According to HSE06 hybrid DFT, CaLa2Zn3 (space group #123) has a N(E) within ~0.4 eV of E_F of 0.640 states/eV per atom. According to r2SCAN+D3(BJ), Ga substituting for Si (site 4 of 7) in GeSi7C7Sn (space group P3m1) (1 in 21) has an energy of substitution of -0.89 eV. At the r2SCAN meta-GGA level, the (001) surface plane of YbNi4P2 (space group #136) (slab thickness = 5.3 Å) shows a mean NN distance of 2.290 Å, a distance between the top and bottom atomic planes of the slab of 3.939 Å and a closest atom–atom distance of 2.192 Å. At the r2SCAN+SOC level, TiPd7Cu4 (space group P-3m1) shows a theoretical band-gap energy of 0.00 eV. At the SOGGA11 level, TlIn3ZrTe4 (space group P-1) (remark: doubtful: it includes the strain energy of another functional's geometry) shows a formation energy of -0.51 eV per atom. At the HSE06+D3 level, a sheet of Sb2SSe2 (space group #166) (2L) shows a mean NN distance of 2.787 Å, a separation of the outermost nuclei along the surface normal of 16.23 Å and a mean interlayer spacing ⟨d⟩ of 9.616 Å. At the r2SCAN meta-GGA level, a neutral titanium antisite on the molybdenum site in Ti3MoC4 (space group #166) (simulation box of 32 atoms) shows an average outward breathing displacement of the defect's nearest neighbours of -0.009 Å and a maximum displacement of a host atom from its unrelaxed position of 0.011 Å. According to WC, Sb substituting for Zn in BeZn3Se4 (space group P-43m) (1 in 12) has a net spin magnetisation per cell of 1.001 Bohr magnetons and a maximum local spin moment of 0.231 Bohr magnetons. At the GGA-PBEsol level, a (100) film of SrTiN2 (t ≈ 10 Å, outermost Ti atoms replaced with Zr) shows a theoretical smallest valence-to-conduction band gap at the same k-point of 1.084 eV. At the MACE-MPA-0 (machine-learned potential) level, Ta3NbRu4 (space group #123) shows a formation energy of -0.30 eV per atom. According to r2SCAN meta-GGA, In5Te2Se2S (space group #160) has a N(E) within ~0.4 eV of E_F of 0.369 states/eV per atom. According to r2SCAN meta-GGA, a neutral Rb vacancy in RbK2SbBr6 (space group R3) (40-atom cell) has an average outward breathing displacement of the defect's nearest neighbours of -0.078 Å and a maximum displacement of a host atom from its unrelaxed position of 0.480 Å.